{"formula": "ordered In₀.₅Al₀.₅P", "sg": "P-4m2, no. 115", "case": "Ca_{In} center", "xc": "HSE06", "distance from the Ca atom to its nearest neighbour, P (charge 0) [Å]": 2.70, "displacement of the Ca atom from the lattice site (charge 0) [Å]": 0.23, "distance from the Ca atom to its nearest neighbour, P (charge -1) [Å]": 2.68, "displacement of the Ca atom from the lattice site (charge -1) [Å]": 0.01}